Calculated properties

At the Stillinger-Weber (force field) level, ordered Cd0.25Hg0.75S0.25Se0.25Te0.5 in Amm2, no. 38 shows a compression modulus of 48 GPa.

At the PET-MAD-S 1.6 (machine-learned potential) level, ordered Ta0.75Nb0.25N in P-6m2, no. 187 shows a compression modulus of 271 GPa.

According to rigid-ion Morse (force field), ordered Ba0.5Sr0.5ZnO2 in Pmn21, no. 31 has a compression modulus of 91 GPa.

According to PBEsol, Ag2ZnSiS2Se2 in Fmm2, no. 42 has a compression modulus of 67 GPa.

According to PBEsol, ordered Ba2SnSe0.5S3.5 in P1, no. 1 has a compression modulus of 27 GPa.

According to rigid-ion Morse (force field), Ba3Ti2O7 in I4/mmm, no. 139 has a compression modulus of 121 GPa.

According to r2SCAN, NbRhSi in F-43m, no. 216 has a compression modulus of 200 GPa.

At the GAM level, B2NP in Pmc21, no. 26 shows a compression modulus of 219 GPa.